crystal  space group  case  theory  remark  principal ²⁹Si hyperfine value (smallest in size) [MHz]  principal ²⁹Si hyperfine value (middle in size) [MHz]  principal ²⁹Si hyperfine value (largest in size) [MHz]
4H-SiC  P63mc, #186  phosphorus-chlorine pair (P(C)–Cl(C)), 4H polytype, charge -1, spin 1/2, on the hexagonal site of C and the quasi-cubic site of C, about C1 symmetry, nucleus: Si with 4 C at 1.88 to 1.89 Å, 2.68 Å from the atom with the most spin  HSE06  probably depends on the cell's size; rough, as it's sensitive to the k-mesh; the isotropic part lacks core polarization  -36.0  -36.2  -41.5